DFT results

A surface Al atom (bonded to 3 O, and to Cl of the adsorbate; 0.2 Å below the adsorbate-free surface's top heavy atom) beside reacted TiCl4 (split into Cl3Ti (on Al and O) and Cl (on Al)) on bare amorphous Al2O3 (coverage 0.90 per nm²) was studied in HSE06 ΔSCF on r2SCAN+rVV10 geometries (remark: its lab check passed, but had no case like this; one small patch, and a learned potential made the glass; its calibration, in a metal, may not carry over; other products may be lower), where its Al 2p3/2 BE (vs. E_vac of the adsorbate-free surface, one-point calibration to experiment) equals 80.44 eV.

CHCC adsorbed on Cu(111) was studied in rev-vdW-DF2, where its nearest-neighbour C_ads–Cu_surf distance equals 1.94 angstrom, its longest carbon-carbon bond length in the adsorbate equals 1.36 angstrom and its length of the C–H bond in the adsorbed state equals 1.09 angstrom.

Interstitial F in 4H-SiC (space group P63mc) (in its lowest form at each charge) was studied in DD-r2SCAN (remark: not checked against measurements), where its lowest principal elastic dipole moment at charge +1 and E_F = E_v (positive sign: defect expands the lattice) equals 6.8 eV, its middle eigenvalue of the elastic dipole tensor, charge state +1, E_F at the valence band maximum (positive for lattice expansion) equals 7.4 eV and its largest eigenvalue of the defect force-dipole tensor at charge +1, with the Fermi level at the valence band edge (positive when the defect expands the lattice) equals 29.5 eV.

A Ga atom (neighbours O at 1.83, 1.86, 1.88 and 1.95 Å; nearest metal Ga at 3.00 Å; 1.92 Å from the defect) at an O vacancy (charge +2; the missing O was bonded to 4 Ga; nearest metals Ga at 1.9 Å, Ga at 2.1 Å, Ga at 2.4 Å, Ga at 2.6 Å and Ga at 3.1 Å) in Ga2O3 (amorphous) was studied in r2SCAN (remark: such values missed their lab check; a learned potential made the glass), where its gallium-71 quadrupolar coupling C_Q equals -25.0 MHz and its electric field gradient asymmetry parameter equals 0.67.

Within HSE06 ΔSCF on r2SCAN geometries, a hafnium dopant on a gallium site (HfGa) in CuAu-I ordered GaInAs2 (In and Ga in alternate (001) planes (the real alloy is mostly random), charge +1, atom: As with 1 Ga at 2.50 Å, 1 Hf at 2.58 Å and 2 In at 2.66 Å, 2.6 Å from the defect) (remark: such values missed their lab check; one k-point can split like atoms by about 0.3 eV) is found to have a change in arsenic 3d binding energy from its perfect-crystal value of 0.15 eV.

the formation of SiBr2CH3* and an adsorbed bromine atom from SiBr3CH3* on silicon-terminated C49-type TiSi2(021) (Miller indices for a < c < b) was studied in harmonic transition-state theory on rev-vdW-DF2 (remark: this method missed its lab check on barriers), where its log10 k_fwd (s⁻¹) at 200 °C equals 7.9, its log10 k_fwd (s⁻¹) at 300 °C equals 8.7, its log10 k_fwd (s⁻¹) at 400 °C equals 9.3, its lg(k_rev/s⁻¹) at 300 °C, site-normalised, unit coverages equals -2.3 and its log10 of the reactive sticking probability at 300 °C equals -4.7.

A cobalt interstitial (Co_i) in monoclinic HfO2 (charge +3, spin 1, about Ci symmetry, nucleus: O with 3 Hf at 2.07 to 2.08 Å, 3.64 Å from the atom with the most spin, mean of 2 alike) was studied in PBEsol on HSE06 geometries (remark: another electronic state than HSE06's), where its isotropic ¹⁷O hyperfine constant A_iso equals -0.85 MHz, its ¹⁷O axial hyperfine parameter b with A∥ = a + 2b equals -1.47 MHz, its e²qQ/h for ¹⁷O equals -0.55 MHz and its N↑ − N↓ in the atom's Voronoi cell equals 0.015 electrons.

Within LDA, cerium-doped tetragonal-phase ZrO2 (P42/nmc), doping level 6.25% of cation sites (epitaxially strained to the (111) plane of the polar phase at +3% biaxial strain, in its own lowest-energy orientation, single Zr30Ce2O64 SQS) (remark: not checked against measurements; the tetragonal cell is distorted, and is tetragonal only on average) is found to have a theoretical energy band gap (counting any defect levels) of 2.21 eV.

Within r2SCAN+rVV10//rev-vdW-DF2, the reaction BH3* + F* → BH2* + HF* on the Ir(111) surface (remark: the same calculation in rev-vdW-DF2 missed its lab check) is found to have an energy barrier measured from the isolated adsorbed reactants of 0.54 eV.

single Zn atom on Se-deficient freestanding monolayer 1T-PtSe2, with a closest pair of Se atoms removed from the top and bottom surfaces was studied in rev-vdW-DF2 on r2SCAN+rVV10 geometries (remark: not checked against measurements; leaving the opening costs more), where its out-of-plane migration barrier through the layer from the landing site equals 0.67 eV.

Within r2SCAN, Ga migration by the vacancy mechanism in NiAl (space group Pm-3m) (on Ni's site, paired with a vacancy of Ni) (remark: this method missed its lab check; an upper bound) is found to have a diffusion activation energy at constant vacancy concentration of 2.80 eV.

MoCl5 adsorbed on a full inhibitor layer of benzotriazole (bound by benzotriazole → C6H5N3*; 2.0 per nm²) on bare W(110) (1.48 nm² cell) was studied in r2SCAN+rVV10 (remark: not checked against measurements), where its molecular ΔE_ads (negative for binding) equals -2.26 eV.